First-principles data

SiO2 on unstrained Si0.25Ge0.75(001), Ge dangling bond (backed by two Ge and one Si) (charge -1; 0.3 Å into the Si0.25Ge0.75 from the interface; nearest its centre are Ge at 0.0 Å, Si at 2.4 Å and Ge at 2.5 Å) in a stack / PBEsol on HSE06 geometries (remark: atoms' shifts narrowly missed their lab check; one small model of the interface; the alloy is an ordered stand-in) / initial-state Ge 2p binding-energy shift caused by the defect (one atom 0.0 Å from the defect's centre): -1.12 eV / initial-state Si 2p binding-energy shift caused by the defect (one atom 2.4 Å from the defect's centre): -0.66 eV / initial-state Ge 2p binding-energy shift caused by the defect (one atom 2.5 Å from the defect's centre, the lower in value of 2 sorts there): -0.57 eV / initial-state Ge 2p binding-energy shift caused by the defect (one atom 2.5 Å from the defect's centre, the higher in value of 2 sorts there): -0.51 eV / initial-state O 1s binding-energy shift caused by the defect (one atom 3.2 Å from the defect's centre): -0.31 eV / initial-state O 1s binding-energy shift caused by the defect (one atom 3.3 Å from the defect's centre): -0.50 eV
(001)Ge/HfO2 structure, Ge dangling bond (backed by two Ge and one O) with added Cl (charge 0; 0.1 Å into the amorphous HfO2 from the interface; nearest its centre are Cl at 1.1 Å, Ge at 1.1 Å and O at 2.2 Å) in a stack / PBEsol on HSE06 geometries (remark: atoms' shifts narrowly missed their lab check; one small model of the interface) / initial-state Ge 2p binding-energy shift caused by the defect (one atom 1.1 Å from the defect's centre): 0.29 eV / initial-state O 1s binding-energy shift caused by the defect (one atom 2.2 Å from the defect's centre): 0.00 eV / initial-state Ge 2p binding-energy shift caused by the defect (one atom 2.7 Å from the defect's centre): 0.04 eV / initial-state Ge 2p binding-energy shift caused by the defect (one atom 3.1 Å from the defect's centre): 0.06 eV / initial-state O 1s binding-energy shift caused by the defect (one atom 3.2 Å from the defect's centre): -0.30 eV / initial-state Hf 4f binding-energy shift caused by the defect (one atom 3.6 Å from the defect's centre): 0.12 eV